Calculated properties

YZnGe (space group P63/mmc, no. 194) was studied in Meep, on r²SCAN, where its wire-grid extinction ratio at 365 nm equals 30.9 dB and its wire-grid transmittance at 365 nm equals 65 %.